{"formula": "hexagonal Ta-Cr compound Ta4Cr3", "sg": "P6/mmm", "case": "neutral Ta vacancy (V_Ta) (14-fold site), simulation box of 28 atoms", "xc": "WC", "density of states within about 0.4 eV of the Fermi energy [states/eV per atom]": 0.898}
{"formula": "tetragonal SrNbO3 (strontium niobium oxide)", "sg": "I4/mcm", "case": "neutral Sr vacancy (V_Sr), simulation box of 40 atoms", "xc": "LAK", "density of states within about 0.4 eV of the Fermi energy [states/eV per atom]": 0.245}